Computed values

Calculations on the Al_{C}–Cᵢ pair in cubic diamond (C) (charge -2, spin 1/2, about Cs symmetry, nucleus: C with 4 C at 1.50 to 1.56 Å, 2.17 Å from the atom with the most spin, mean of 2 alike) with r2SCAN on HSE06 geometries (remark: in a test radical the isotropic part was over 25% off the all-electron value) yield a ¹³C isotropic hyperfine parameter a_iso of 45.8 MHz and a b(¹³C) (where A∥ = a + 2b) of 3.54 MHz.
With PBEsol on HSE06 geometries, we obtain for the Cl_{C}–Mg_{Si} pair in 4H-SiC (4H polytype, charge 0, spin 1/2, on the hexagonal site of C and the quasi-cubic site of Si, about C1 symmetry, nucleus: C with 4 Si at 1.85 to 1.90 Å, 4.36 Å from the atom with the most spin) a ¹³C isotropic hyperfine parameter a_iso of 29.8 MHz, a b(¹³C) (where A∥ = a + 2b) of 0.91 MHz and an integrated spin magnetization in the atom's Voronoi volume of 0.013 electrons.